Calculated properties

## Rb7GaP8O24 (P1)
HSE results
calculated band-gap energy: 5.7 eV

## InGaMoO$_6$ (P321, no. 150)
HSE results
calculated band-gap energy: 3.4 eV

## MgTe$_3$ (P2$_1$/m, no. 11)
HSEsol results
calculated band-gap energy: 0.5 eV

## LiRuO3 (R3c)
HSE results
calculated band-gap energy: 1.5 eV